Simulation summary

r2SCAN run on monoclinic La₃PdGe₃ (C2/m) finished: La 5d projected DOS at the Fermi level (states/eV per La atom) = 0.44, La 4f projected DOS at the Fermi level (states/eV per La atom) = 0.042, Pd 4d projected DOS at the Fermi level (states/eV per Pd atom) = 0.11, Ge 4s projected DOS at the Fermi level (states/eV per Ge atom) = 0.013, Ge 4p projected DOS at the Fermi level (states/eV per Ge atom) = 0.15